Simulation summary

With r²SCAN, we obtain for a Pb-for-Mg substitution (site 1 of 2) in hexagonal LaMg₆Ca [P6̄m2, No. 187] (1 out of 36) an energy of substitution of -1.06 eV.

With r²SCAN, we obtain for a neutral P vacancy (site 3 of 3) in Ga7AlP6As2 [Cmm2] (32-atom cell) a mean outward relaxation of the nearest neighbours around the defect of -0.142 Å and a greatest distance moved by any host atom of 0.525 Å.